Simulation summary

Compound & Case & Method & Result \\
\hline
gaseous SrBr⁻ & singlet, anion of: strontium monobromide & ωB97X-D3(BJ) & Hirshfeld charge of the strontium atom -0.46 e; Hirshfeld charge of the bromine atom -0.55 e \\
gaseous SrI2⁺ & doublet, rearranged, cation of: strontium diiodide & ωB97X-D3(BJ) & Hirshfeld charge of the strontium atom 1.07 e; net charge on each I atom from Hirshfeld population analysis -0.04 e; Hirshfeld spin population on the Sr atom 0.01; Hirshfeld spin density on each iodine atom 0.49 \\
gaseous SrF2⁻ & doublet, anion of: strontium difluoride & ωB97X-D3(BJ) & Hirshfeld charge of the strontium atom 0.09 e; net charge on each F atom from Hirshfeld population analysis -0.54 e; Hirshfeld spin population on the Sr atom 0.99; Hirshfeld spin density on each fluorine atom 0.01 \\
gaseous Sr(OH)2⁺ & doublet, cation of: dihydroxostrontium & ωB97X-D3(BJ) & Hirshfeld charge of the strontium atom 1.28 e; Hirshfeld q(OH) per ligand -0.14 e; Hirshfeld spin population on the Sr atom -0.01; Hirshfeld spin population on each OH ligand 0.51 \\
gaseous Sr(O2CH)2⁺ & doublet, rearranged, cation of: bis(formato)strontium & ωB97X-D3(BJ) & Hirshfeld charge of the strontium atom 1.16 e; Hirshfeld spin population on the Sr atom 0.00 \\
gaseous SrCl2⁺ & doublet, cation of: strontium dichloride & ωB97X-D3(BJ) & Hirshfeld charge of the strontium atom 1.22 e; net charge on each Cl atom from Hirshfeld population analysis -0.11 e; Hirshfeld spin population on the Sr atom 0.01; Hirshfeld spin density on each chlorine atom 0.50 \\
gaseous SrI2⁻ & doublet, anion of: strontium diiodide & ωB97X-D3(BJ) & Hirshfeld charge of the strontium atom 0.03 e; net charge on each I atom from Hirshfeld population analysis -0.52 e; Hirshfeld spin population on the Sr atom 0.94; Hirshfeld spin density on each iodine atom 0.03 \\
gaseous SrCp⁺ & singlet, cation of: (cyclopentadienyl)strontium & ωB97X-D3(BJ) & Hirshfeld charge of the strontium atom 1.20 e; total Hirshfeld charge of the cyclopentadienyl group -0.19 e \\